DFT results

Within r2SCAN meta-GGA, a Fe_Rh center in NiPdRhZr (space group Pmmm) (on 1 of 8 sublattice sites) (remark: doubtful) is found to have a net spin moment of the cell of 5.549 μB.